- tetragonal GdPt2Si2 (I4/mmm): GGA-PBEsol net moment 1.41 μB/atom
- L11 PtCo (R-3m): WC net moment 1.07 μB/atom; vs lab value: PtCo (CuAu type, P4/mmm): saturation moment per atom 1 μB (0 K, ordered state)
- orthorhombic CuAlSn2O6 (Pmm2): LDA net moment 0.00 μB/atom
- Fe3Co2Cu7 (P-4m2), on the lattice of Fe3Co2Ni7: RPBE net moment 0.95 μB/atom
- orthorhombic MnS (manganous sulfide) (Cmc21), uniaxial strain ∥ [100]: -0.75%: LDA net moment 0.00 μB/atom
- spinel cobalt gallate, uniaxial strain ∥ [110]: +2%: TASK net moment 0.00 μB/atom
- tetragonal MnCoAl2 (P4/mmm), (110) biaxial strain, ε = +2.4%: optB88-vdW net moment 0.37 μB/atom
- tetragonal CoIr (P4mm): PW91 net moment 0.80 μB/atom